First-principles data

## pristine Ru(0001) slab, band of the scissor of CH2 bonded to three Ru (one mode per cell) at the reacting site after the step Me* → CH2* + H* (earlier: Me is adsorbed alone), A_cell = 1.0 nm²
rev-vdW-DF2 results
remark: not checked against measurements; the product may have lower forms
infrared intensity I⊥ (per cell, field perpendicular to the surface plane): 4.2 km/mol

## cassiterite (tin dioxide), Cr_Sn, ground-state structure at each charge state q
DFT-r2SCAN results
remark: not checked against measurements
relaxation volume in charge state 0: -8.0 Å3

## reaction Rh(MeCp)(chd)* → Rh(cyclo[CH2CHCHCHCHCH])(MeCp)* + H* on Rh(211) precovered with 7.3 CO per nm², 1.78 nm² cell, chd: 1,3-cyclohexadiene
RPBE//rev-vdW-DF2 results
remark: the barrier may be too low, as DFT didn't follow the whole path; the reactant is unbound in this method, so this means little
energy barrier for the surface reaction from the adsorbed initial state: 0.81 eV

## hydroxylated (101) face of α-cristobalite SiO₂ with 4.9 OH nm⁻² present as single silanols, band of the symmetric C-H stretch of CH3 bonded to Si (2 modes per cell) at the reacting site after the step O-H* + SiMe3(NEt2) → O-SiMe2(NEt2)* + CH4, A_cell = 1.6 nm²
DFT-PBEsol results
remark: not checked against measurements; the product may have lower forms; rough, from few k-points
total in-plane IR intensity per cell (both components added): 0.7 km/mol

## reaction Ti(N(CH3)2)2Cl2(g) + 2 Si3H8(g) → TiSi2(s) + 2 CH3NCH2(g) + 2 SiH3Cl(g) + 2 H2(g) + 2 SiH4(g)
rev-vdW-DF2 results
remark: this method missed its lab check, putting depositions too far uphill
electronic reaction energy ΔEr: 2.26 eV
Gibbs free energy of reaction at 200 °C and 1 bar partial pressure of each gas: -0.87 eV
Gibbs free energy of reaction at 300 °C and 1 bar partial pressure of each gas: -1.42 eV
Gibbs free energy of reaction at 400 °C and 1 bar partial pressure of each gas: -1.97 eV

## MgZn₇Se₈ (F4̄3m), Bi_Se, site 16e of an ordered alloy, 4 Zn neighbours, ⟨d⟩ = 2.47 Å
DFT-HSE06 results
dNN(Bi–Zn) at q = +2: 2.95 angstrom
off-center distance of the Bi dopant, charge state +2: 0.02 angstrom
dNN(Bi–Zn) at q = +1: 2.64 angstrom
off-center distance of the Bi dopant, charge state +1: 0.07 angstrom
dNN(Bi–Zn) at q = 0: 2.61 angstrom
off-center distance of the Bi dopant, charge state 0: 0.08 angstrom

## pristine (1̄11) facet of m-HfO₂, N atom (bonded to 2 C and Si, and to Hf of the surface; one of 2 alike) of intact adsorbed SiH(NMe2)3, adsorbed at an areal density of 0.76/nm²
r²SCAN ΔSCF on r²SCAN+rVV10 geometries results
remark: not checked against measurements
ΔEB(N 1s) relative to gas-phase 3DMAS (N bound to 2 C and Si): 0.18 eV
initial-state N 1s binding-energy shift vs. N bound to 2 C and Si in gas-phase tris(dimethylamino)silane (TDMAS): 1.62 eV
final-state contribution to the N 1s core-level shift vs. N bonded to 2 C and Si in gas-phase SiH(NMe2)3: -1.44 eV

## unsupported (100) nanosheet comprising 8 cationic layers of t-Hf₀.₅Zr₀.₅O₂ (P42/nmc), Miller indices referred to a 3.6 × 3.6 × 5.2 Å cell, alternating Hf and Zr planes, 1 O each replaced by 2 Cl per surface per 37 Å² cell
r²SCAN+rVV10 results
remark: not checked against measurements
bulk-referenced out-of-plane strain between cation planes 1 and 2 (labeled from the surface, two-face average): -13.7 %
bulk-referenced out-of-plane strain between cation planes 2 and 3 (labeled from the surface, two-face average): 8.3 %
bulk-referenced out-of-plane strain between cation planes 3 and 4 (labeled from the surface, two-face average): -2.8 %
bulk-referenced out-of-plane strain between cation planes 4 and 5 (labeled from the surface, two-face average): 2.0 %

## cleavage of the Si–H bond in the SiH(GeH₃)(OH)–H cluster model of SiGe by OH⁻ in aqueous solution, extra explicit waters: 3, etchant: 1 M, mechanism: associative
PBE0-D3(BJ)/SMD//B3LYP-D4 results
remark: this method missed its lab check; the change with temperature is unreliable
per-bond log10 TST rate (rate in s⁻¹) for 1 M etchant at T = 80 °C: 3.7

## dissociation of TaH₃* into TaH₂* and H* on N-terminated ε-TaN(101̄1)
harmonic transition-state theory on optB88-vdW//rev-vdW-DF2 results
remark: the same calculation in rev-vdW-DF2 missed its lab check on barriers
log10 of the forward rate constant in s⁻¹ at 200 °C: 6.7
log10 of the forward rate constant in s⁻¹ at 300 °C: 7.7
log10 of the forward rate constant in s⁻¹ at 400 °C: 8.5
log10 of the backward rate constant in site⁻¹ s⁻¹ at 300 °C and unit coverages: 6.0

## ZrB₂ (zirconium diboride) (P6/mmm), interstitial zinc (Znᵢ) diffusion
optB86b-vdW on r²SCAN geometries results
remark: not checked against measurements; may not be converged with the cell's size
formation energy of the highest transition state for Zn migration, referenced to bulk Zn: 10.81 eV

## non-crystalline Ga-Zn oxide of metal composition Ga:Zn = 2:1, O atom (neighbours Ga at 1.85 Å (which has 4 O), Zn at 1.87 Å (4 O), Zn at 1.95 Å (4 O); 3.83 Å from the defect) at an O vacancy with one H 4.1 Å away (charge -1; as H on metal; the missing O was bonded to 2 Ga and 1 Zn; the metals nearest to the vacant site are Zn at 1.3 Å, Ga at 1.4 Å, Ga at 2.5 Å, Ga at 3.3 Å and Ga at 3.7 Å)
r²SCAN ΔSCF results
remark: not checked against measurements; a learned potential made the glass; metals trap two of the electrons; includes a lasting rearrangement of the glass; without the cell's charged background, about 0.2 eV higher per unit of positive charge
O 1s core-level binding energy shift relative to the O average in the defect-free film: -0.86 eV